Simulation summary

r2SCAN + spin-orbit coupling predicts that p-type carriers in Ruddlesden-Popper Rb3Cd2Cl7 has an absolute Seebeck coefficient S(T = 600 K) at doping level N = 1e+18 cm⁻³ of 761 uV/K, an absolute Seebeck coefficient S(T = 600 K) at doping level N = 1e+19 cm⁻³ of 563 uV/K, an absolute Seebeck coefficient S(T = 600 K) at doping level N = 1e+20 cm⁻³ of 364 uV/K and an absolute Seebeck coefficient S(T = 600 K) at doping level N = 1e+21 cm⁻³ of 157 uV/K. r2SCAN + spin-orbit coupling predicts that p-type carriers in monoclinic MgZn3F8 (Cm, No. 8) has an absolute Seebeck coefficient S(T = 600 K) at doping level N = 1e+18 cm⁻³ of 763 uV/K, an absolute Seebeck coefficient S(T = 600 K) at doping level N = 1e+19 cm⁻³ of 565 uV/K, an absolute Seebeck coefficient S(T = 600 K) at doping level N = 1e+20 cm⁻³ of 366 uV/K and an absolute Seebeck coefficient S(T = 600 K) at doping level N = 1e+21 cm⁻³ of 169 uV/K. HSE06 + spin-orbit coupling gives p-type carriers in hexagonal SrGaSbO (P63mc, No. 186) an absolute Seebeck coefficient S(T = 600 K) at doping level N = 1e+18 cm⁻³ of 473 uV/K, an absolute Seebeck coefficient S(T = 600 K) at doping level N = 1e+19 cm⁻³ of 279 uV/K and an absolute Seebeck coefficient S(T = 600 K) at doping level N = 1e+20 cm⁻³ of 111 uV/K. r2SCAN + spin-orbit coupling gives holes in NaNdS2 (R-3m) an absolute Seebeck coefficient S(T = 600 K) at doping level N = 1e+18 cm⁻³ of 736 uV/K, an absolute Seebeck coefficient S(T = 600 K) at doping level N = 1e+19 cm⁻³ of 538 uV/K, an absolute Seebeck coefficient S(T = 600 K) at doping level N = 1e+20 cm⁻³ of 341 uV/K and an absolute Seebeck coefficient S(T = 600 K) at doping level N = 1e+21 cm⁻³ of 161 uV/K. HSE06 + spin-orbit coupling predicts that p-type carriers in monoclinic BiSbF8 (P21/m, No. 11) has an absolute Seebeck coefficient S(T = 600 K) at doping level N = 1e+18 cm⁻³ of 766 uV/K, an absolute Seebeck coefficient S(T = 600 K) at doping level N = 1e+19 cm⁻³ of 568 uV/K, an absolute Seebeck coefficient S(T = 600 K) at doping level N = 1e+20 cm⁻³ of 370 uV/K and an absolute Seebeck coefficient S(T = 600 K) at doping level N = 1e+21 cm⁻³ of 173 uV/K. HSE06 + spin-orbit coupling gives conduction-band electrons in tetragonal InPS4 (I-4, No. 82) an absolute Seebeck coefficient S(T = 600 K) at doping level N = 1e+18 cm⁻³ of -580 uV/K, an absolute Seebeck coefficient S(T = 600 K) at doping level N = 1e+19 cm⁻³ of -387 uV/K, an absolute Seebeck coefficient S(T = 600 K) at doping level N = 1e+20 cm⁻³ of -226 uV/K and an absolute Seebeck coefficient S(T = 600 K) at doping level N = 1e+21 cm⁻³ of -111 uV/K. HSE06 + spin-orbit coupling gives conduction-band electrons in tetragonal Sr4SbPO (I4mm, No. 107) an absolute Seebeck coefficient S(T = 600 K) at doping level N = 1e+18 cm⁻³ of -445 uV/K, an absolute Seebeck coefficient S(T = 600 K) at doping level N = 1e+19 cm⁻³ of -253 uV/K and an absolute Seebeck coefficient S(T = 600 K) at doping level N = 1e+20 cm⁻³ of -98 uV/K. r2SCAN + spin-orbit coupling predicts that conduction-band electrons in hexagonal CaIn2 (P63/mmc, No. 194) (remark: The undoped crystal's own electrons and holes change the coefficient by 10 μV/K or more up to 10²¹ per cm³ at 300 K, up to 10²¹ at 600 K and up to 10²¹ at 900 K, and the second set's often at heavier doping and lower temperature too. Those values hang on the overlap, and on giving electrons and holes the same relaxation time. r2SCAN can close a real gap. HSE06 gives these bands no gap) has an absolute Seebeck coefficient S(T = 600 K) at doping level N = 1e+18 cm⁻³ of -28 uV/K, an absolute Seebeck coefficient S(T = 600 K) at doping level N = 1e+19 cm⁻³ of -28 uV/K, an absolute Seebeck coefficient S(T = 600 K) at doping level N = 1e+20 cm⁻³ of -31 uV/K and an absolute Seebeck coefficient S(T = 600 K) at doping level N = 1e+21 cm⁻³ of -40 uV/K. HSE06 + spin-orbit coupling predicts that conduction-band electrons in trigonal Bi2Mg4O9 (P-3c1, No. 165) has an absolute Seebeck coefficient S(T = 600 K) at doping level N = 1e+18 cm⁻³ of -453 uV/K, an absolute Seebeck coefficient S(T = 600 K) at doping level N = 1e+19 cm⁻³ of -260 uV/K and an absolute Seebeck coefficient S(T = 600 K) at doping level N = 1e+20 cm⁻³ of -100 uV/K. HSE06 + spin-orbit coupling gives electrons in YPdAs (Pnma) an absolute Seebeck coefficient S(T = 600 K) at doping level N = 1e+18 cm⁻³ of -8 uV/K, an absolute Seebeck coefficient S(T = 600 K) at doping level N = 1e+19 cm⁻³ of -34 uV/K, an absolute Seebeck coefficient S(T = 600 K) at doping level N = 1e+20 cm⁻³ of -134 uV/K and an absolute Seebeck coefficient S(T = 600 K) at doping level N = 1e+21 cm⁻³ of -74 uV/K. r2SCAN + spin-orbit coupling gives conduction-band electrons in trigonal HgAs2 (P-3m1, No. 164) (remark: The undoped crystal's own electrons and holes change the coefficient by 10 μV/K or more up to 10¹⁸ per cm³ at 300 K, up to 10¹⁹ at 600 K and up to 10²⁰ at 900 K, and the second set's often at heavier doping and lower temperature too. Those values hang on the gap, and on giving electrons and holes the same relaxation time. r2SCAN usually makes a gap too narrow. HSE06 gives these bands a gap of 0.26 eV) an absolute Seebeck coefficient S(T = 600 K) at doping level N = 1e+18 cm⁻³ of -84 uV/K, an absolute Seebeck coefficient S(T = 600 K) at doping level N = 1e+19 cm⁻³ of -194 uV/K, an absolute Seebeck coefficient S(T = 600 K) at doping level N = 1e+20 cm⁻³ of -180 uV/K and an absolute Seebeck coefficient S(T = 600 K) at doping level N = 1e+21 cm⁻³ of -68 uV/K. HSE06 gives p-type carriers in tetragonal ErBi2O4Cl (P4/mmm, No. 123) an absolute Seebeck coefficient S(T = 600 K) at doping level N = 1e+18 cm⁻³ of 664 uV/K, an absolute Seebeck coefficient S(T = 600 K) at doping level N = 1e+19 cm⁻³ of 466 uV/K, an absolute Seebeck coefficient S(T = 600 K) at doping level N = 1e+20 cm⁻³ of 274 uV/K and an absolute Seebeck coefficient S(T = 600 K) at doping level N = 1e+21 cm⁻³ of 123 uV/K. r2SCAN + spin-orbit coupling predicts that p-type carriers in tetragonal Cd3SiO5 (P4/nmm, No. 129) has an absolute Seebeck coefficient S(T = 600 K) at doping level N = 1e+18 cm⁻³ of 806 uV/K, an absolute Seebeck coefficient S(T = 600 K) at doping level N = 1e+19 cm⁻³ of 608 uV/K, an absolute Seebeck coefficient S(T = 600 K) at doping level N = 1e+20 cm⁻³ of 411 uV/K and an absolute Seebeck coefficient S(T = 600 K) at doping level N = 1e+21 cm⁻³ of 225 uV/K. HSE06 + spin-orbit coupling gives electrons in Bi2(SeO3)2(SeO4) (C2/c) an absolute Seebeck coefficient S(T = 600 K) at doping level N = 1e+18 cm⁻³ of -738 uV/K, an absolute Seebeck coefficient S(T = 600 K) at doping level N = 1e+19 cm⁻³ of -540 uV/K, an absolute Seebeck coefficient S(T = 600 K) at doping level N = 1e+20 cm⁻³ of -342 uV/K and an absolute Seebeck coefficient S(T = 600 K) at doping level N = 1e+21 cm⁻³ of -153 uV/K. HSE06 + spin-orbit coupling predicts that p-type carriers in orthorhombic BaMgSnSb2 (Cmc21, No. 36) has an absolute Seebeck coefficient S(T = 600 K) at doping level N = 1e+18 cm⁻³ of -8 uV/K, an absolute Seebeck coefficient S(T = 600 K) at doping level N = 1e+19 cm⁻³ of -8 uV/K, an absolute Seebeck coefficient S(T = 600 K) at doping level N = 1e+20 cm⁻³ of -5 uV/K and an absolute Seebeck coefficient S(T = 600 K) at doping level N = 1e+21 cm⁻³ of 18 uV/K. HSE06 + spin-orbit coupling predicts that holes in Ge2SiS6 (Ibam) has an absolute Seebeck coefficient S(T = 600 K) at doping level N = 1e+18 cm⁻³ of 667 uV/K, an absolute Seebeck coefficient S(T = 600 K) at doping level N = 1e+19 cm⁻³ of 469 uV/K, an absolute Seebeck coefficient S(T = 600 K) at doping level N = 1e+20 cm⁻³ of 275 uV/K and an absolute Seebeck coefficient S(T = 600 K) at doping level N = 1e+21 cm⁻³ of 102 uV/K.